First-principles data

Within HSE, Cl on O's site next to interstitial F in monoclinic ZrO2 (P21/c) (charge -1, spin 1/2, on the O site with 3 Zr at a mean 2.09 Å, about C1 symmetry, nucleus: Zr with 7 O at 2.04 to 2.35 Å and 1 Cl at 3.26 Å, 4.01 Å from the atom with the most spin) (remark: hardly checked against measurements for such a metal; much of the isotropic part may be the PAW potential's error; the isotropic part is numerically unsure by about 3 MHz; the orbital term is left out, and may be large; the isotropic part lacks core polarization) is found to have a principal ⁹¹Zr hyperfine value (smallest in size) of 1.66 MHz, a principal ⁹¹Zr hyperfine value (middle in size) of 2.96 MHz and a principal ⁹¹Zr hyperfine value (largest in size) of 4.84 MHz.
N on O's site next to Y on Zr's site in ZrSiO4 (I41/amd) (charge 0, spin 1, about Cs symmetry, nucleus: Zr with 7 O at 2.06 to 2.30 Å and 1 N at 2.26 Å, 2.26 Å from the atom with the most spin) was studied in HSE (remark: the isotropic part is numerically unsure by about 3 MHz; the isotropic part lacks core polarization), where its principal ⁹¹Zr hyperfine value (smallest in size) equals 9.12 MHz, its principal ⁹¹Zr hyperfine value (middle in size) equals 9.84 MHz and its principal ⁹¹Zr hyperfine value (largest in size) equals 11.0 MHz.
Zr on the Ga site adjacent to Li on the Ga site in beta-Ga2O3 (C2/m, monoclinic) (charge 0, spin 1/2, on the Ga site with 4 O at a mean 1.84 Å and the Ga site with 6 O at a mean 2.00 Å, about C1 symmetry, nucleus: Zr with 6 O at 1.92 to 2.29 Å, part of the defect, 4.48 Å from the atom with the most spin) was studied in HSE (remark: the isotropic part is numerically unsure by about 3 MHz; the isotropic part lacks core polarization), where its principal ⁹¹Zr hyperfine value (smallest in size) equals -0.22 MHz, its principal ⁹¹Zr hyperfine value (middle in size) equals -0.33 MHz and its principal ⁹¹Zr hyperfine value (largest in size) equals -0.71 MHz.
A vacancy on the O sublattice adjacent to W on the Hf site in HfO4Zr (Pc, monoclinic) (polar orthorhombic phase, Hf and Zr in alternate (001) planes, charge -1, spin 1/2, on the O site with 1 Hf and 2 Zr at a mean 2.11 Å, about C1 symmetry, nucleus: Zr with 6 O at 2.02 to 2.27 Å, 3.1 Å from the atom with the most spin) was studied in HSE (remark: hardly checked against measurements for such a metal; this charge is never the stable one; the ground state is unsure; the isotropic part is numerically unsure by about 3 MHz; the isotropic part lacks core polarization), where its principal ⁹¹Zr hyperfine value (smallest in size) equals 0.40 MHz, its principal ⁹¹Zr hyperfine value (middle in size) equals 4.21 MHz and its principal ⁹¹Zr hyperfine value (largest in size) equals 7.26 MHz.
A native O interstitial adjacent to Zr on the Y site in C-type O3Y2 (charge 0, spin 1/2, on the Y site with 6 O at a mean 2.28 Å, about C1 symmetry, nucleus: Zr with 7 O at 2.12 to 2.25 Å, part of the defect, 2.12 Å from the atom with the most spin) was studied in HSE (remark: this charge is never the stable one; the isotropic part is numerically unsure by about 3 MHz; the isotropic part lacks core polarization), where its principal ⁹¹Zr hyperfine value (smallest in size) equals 13.9 MHz, its principal ⁹¹Zr hyperfine value (middle in size) equals 14.8 MHz and its principal ⁹¹Zr hyperfine value (largest in size) equals 16.4 MHz.
Zr on the Hf site adjacent to Lu on the Hf site in monoclinic HfO2 (P2_1/c, monoclinic) (charge +1, spin 1, about C1 symmetry, nucleus: Zr with 7 O at 2.07 to 2.18 Å, part of the defect, 3.69 Å from the atom with the most spin) was studied in HSE (remark: the isotropic part is numerically unsure by about 3 MHz; the isotropic part lacks core polarization), where its principal ⁹¹Zr hyperfine value (smallest in size) equals 5.51 MHz, its principal ⁹¹Zr hyperfine value (middle in size) equals 6.28 MHz and its principal ⁹¹Zr hyperfine value (largest in size) equals 7.04 MHz.